First-principles data

pristine β-Si3N4(0001), C atom (bonded to 2 H, N and C; C-N 1.49 Å, C-C 1.52 Å) of intact adsorbed SiH2(NEt2)2, adsorption density 0.67 nm⁻²; r²SCAN+rVV10 (remark: the surface is metastable, as it has a lower form; partly dissociated, with a bond stretched by over 18%; at best metastable, as a reacted form is lower); smallest bond length d(C–H): 1.08 Å; longest C-H bond distance: 1.09 Å; vertical position with respect to the top non-H surface atom prior to adsorption: 2.1 Å
adsorbate-free Co(0001), C atom (in C6H18N3Ti; bonded to 3 H and N; one of 6 alike) of the adsorbed product of the step Ti(NMe2)4 → Ti(NMe2)3* + NMe2*, adsorption density 1.19 nm⁻²; r²SCAN+rVV10 (remark: the product may have lower forms); smallest bond length d(C–H): 1.09 Å; longest C-H bond distance: 1.10 Å; internuclear distance of the carbon-nitrogen bond: 1.45 Å; vertical position with respect to the top non-H surface atom prior to adsorption: 4.8 Å